| formula | space group | case | theory | remark | result |
|---|---|---|---|---|---|
| (110)-oriented chalcopyrite copper aluminum sulfide surface | - | - | r2SCAN+rVV10 | - | valence band maximum below the vacuum level 5.68 eV |
| VScO3 | Pnma | double counting: fixed, bands: r2scan, kelvin: 600 | r2SCAN+DMFT at 600 K with a fixed double counting | - | smaller of the magnetic-ion shares of the valence and conduction band edge states in DMFT, taken as 0 when no gap exists or a wide band sets it 82 % |
| MnCrB2 | Amm2 | - | r2SCAN | - | modulus of rigidity (G) 214 GPa; elastic modulus (E) 504 GPa |
| (010)-oriented Pb2PtNa surface | Cmcm | - | r2SCAN | - | work function φ 3.13 eV |
| LiGeF5 | C2/c | - | r2SCAN | - | heat of formation -2.82 eV/atom |
| Sc3Ga5O12 | Ia-3d | - | G0W0 from r2SCAN | - | lowest direct r2SCAN+G0W0 bandgap 6.29 eV; difference between the direct and fundamental band gaps (G0W0 from r2SCAN) 0.00 eV |
| (001)-oriented WMgYNaO6 surface | P21 | - | r2SCAN | may be polar | E_surf 1.85 J m⁻² |
| V2Se | P4/nmm | - | r2SCAN+rVV10 | the magnetic order is undecided | largest site-resolved magnetic moment 0.79 Bohr magnetons; saturation magnetization 0.00 T; abs((N_↑ − N_↓)/(N_↑ + N_↓)) at EF 0.00 % |